First-principles data

PBEsol gives Li2AuInCl6 (space group #146) a single-crystal elastic constant C13 of 12.75 GPa, a single-crystal elastic constant C33 of 32.79 GPa, a single-crystal elastic constant C44 of 5.58 GPa, a polycrystalline Poisson's ratio ν (Hill average) of 0.355, a longitudinal sound velocity vl (polycrystalline) of 2.857 km/s and a polycrystalline transverse sound velocity of 1.353 km/s.

r2SCAN+rVV10 gives InAlO3 (space group #160) (remark: doubtful) a hole conductivity effective mass (directional harmonic mean) of 1.494 m₀.

SevenNet-0 (machine-learned potential) predicts that Mg2CdZnO4 (space group P-4m2) (remark: without LO-TO splitting) has a maximum zone-center phonon frequency (no LO-TO splitting) of 568 1/cm.

PBEsol predicts that Na2PdO2 (space group #36) (remark: doubtful) has an electron effective mass of 1.33 m₀.

HSE03 predicts that Pb4S3Te (space group #12) has a calculated electronic band gap of 0.9 eV.

PBEsol gives TiMn3Au8 (space group #71) (remark: doubtful: it relaxed to a cell whose proportions differ from the given one's by over 8%) a mean atomic volume of 16 A^3/atom.

r2SCAN predicts that TiAlRu2 (space group #12) has a calculated electronic band gap of 0.0 eV.

r2SCAN gives LaCuP (space group I41md) an E_form of -1.1 eV atom⁻¹.

LDA gives Sb2Se2ICl (space group #12) an alloy formation enthalpy from the R-3m parent compounds SbSeCl and SbSeI of 0.229 meV/atom.

PET-OMat-S (machine-learned potential) gives Fe2NiPd (space group #65) a lowest zone-center optical phonon frequency (negative if imaginary) of 113.3 1/cm.

PET-OMAD-S (machine-learned potential) gives BiAsTe3 (space group #11) a lowest zone-center optical phonon frequency (negative if imaginary) of 29.65 1/cm.

PBEsol predicts that CaNi3Zn2 (space group #191) has a density of electronic states g(E) within roughly 0.2 eV on either side of the Fermi level of 0.564 states/eV per atom, a GH of 61.98 GPa, a Young's modulus E in the Hill approximation of 158.1 GPa, a single-crystal elastic constant C11 of 179.6 GPa, a single-crystal elastic constant C12 of 63.22 GPa and a single-crystal elastic constant C13 of 87.67 GPa.

PET-OMat-S (machine-learned potential) predicts that ZrMoN (space group #129) (uniaxial strain ε = +1% along [110]) has an E(ε) − E(0) of 1.664 meV/atom and a uniaxial stress (tension positive) of 3.840 GPa.

rev-vdW-DF2 gives CdPbSSe (space group P-6m2) an E_form of -0.6 eV atom⁻¹.

PBEsol gives TiF4 (space group #43) (remark: without LO-TO splitting) a maximum zone-center phonon frequency (no LO-TO splitting) of 745 1/cm.

LDA (VWN) predicts that Mg3Au3Ge (space group #166) has a density of electronic states g(E) within roughly 0.2 eV on either side of the Fermi level of 0.342 states/eV per atom.